ZnSb2 (space group P43212), (001) surface, 10.5 Å film; r2SCAN; surface energy 0.32 J m⁻²
Hf6CN (space group P312); SCAN; formation energy per atom -0.78 eV per atom
ScTi2Co3 (space group P4/mmm), neutral Sc vacancy, 24-atom cell; r2SCAN (remark: doubtful); average outward breathing displacement of the defect's nearest neighbours 0.006 Å; maximum change in position of a host atom 0.089 Å
Cd3SnSe4(100) surface (space group I-42m), 15.6 Å thick; HSE06; ionization energy 5.40 eV